Simulation summary

1. RuPt (Pmmn): r²SCAN quadrupole asymmetry parameter for ruthenium 0.57, maximum ruthenium nuclear quadrupole resonance (NQR) frequency 1.40 MHz, Vzz(Pt) -2.40 ×10²¹ V/m², quadrupole asymmetry parameter for platinum 0.05
2. Ag1 Hg1 Te2 Tl1 (No. 12): r2SCAN+rVV10 quadrupole asymmetry parameter for thallium 0.82, Vzz(Hg) 51.0 ×10²¹ V/m², quadrupole asymmetry parameter for mercury 0.16